GaNi3 in R-3m by PET-OMat-S (machine-learned potential) => cell volume per atom 11.4 Å³/atom